[TASK] Si vacancy with added 3 H near the interface of SiO2 on Si(001) (model 3), 3.4 Å into the Si from interface 1 (remark: one site in one model; one charge is only metastable; the same calculation in HSE06 missed its lab check): +1/0 CTL with respect to the VBM of Si = -0.19 eV